dipotassium tetratungstate (K2W4O13) [P6, no. 168]
functional: r2SCAN
minimum principal piezoelectric strain coefficient for a field along the polar axis: -18.0 pC/N
maximum thickness-shear electromechanical coupling coefficient k²: 20.7 %
maximum e31,f: 2.66 C/m²
largest ratio of the squared effective piezoelectric coefficient e31,f to the absolute permittivity: 21.0 GPa

Cu3AuTiSe4 [P-43m, no. 215]
functional: HSE06
calculated energy band gap: 1.90 eV

Ga2SbSeBr [Cmc21]
functional: HSE06+D3
calculated energy band gap: 1.22 eV

Y2CoRuGa [Imm2]
functional: r2SCAN
mass density: 6.95 g/cm^3
E_compound − E_competing phases: 50 meV/atom
E_coh per atom: 4.83 eV atom⁻¹
N(EF): 0.64 per eV per atom

Ba8Ti3SiS16 [Pm]
functional: r2SCAN with independent particles and HSE06's gap, at long wavelengths
long-wavelength birefringence in the independent-particle approximation: 0.064
index of refraction n(λ → ∞) at the independent-particle level: 2.29

Rb2Te2 [Pbam, no. 55]
functional: an independent-particle absorption spectrum (r2SCAN+rVV10, shifted to HSE06's gap)
double refraction for 589 nm light: 1.577
n at 589 nm: 3.03
calculated offset of the absorption edge above Eg: 0.59 eV

Ti4PbC2Bi [P-6m2, no. 187]
functional: r2SCAN
formation energy from the elements: -0.64 eV atom⁻¹

Pd10Pt12Cu5 [F-43m, no. 216]
functional: PBEsol
calculated energy band gap: 0.00 eV

NaMoO2(AsO4) [Pca21]
functional: r2SCAN, for one domain at 0 K
abs(d33): 0.5 pC/N

Mg4AlB [P6/mmm, no. 191]
functional: PBE
net magnetization: 0.00 Bohr magnetons per atom

RbNaS [P4/nmm, no. 129]
functional: r2SCAN
r2SCAN-calculated ε_inf: 3.31

Cd(OH)Cl [P3m1]
functional: the Bethe-Salpeter equation (on r2SCAN's bands)
Bethe-Salpeter binding energy Eb of the first singlet exciton: 0.425 eV
singlet–triplet exchange splitting of the lowest exciton: 42.9 meV